[harmonic transition-state theory on RPBE//rev-vdW-DF2] the reaction MoO(CH3)Cl3* → MoOCl3* + CH3* on Mo(110) (remark: a lower path, on which other bonds change too, may exist; a reactant or product has no intact minimum): log10(k_rev/s⁻¹) at 300 °C, per site at unit coverages = 1.1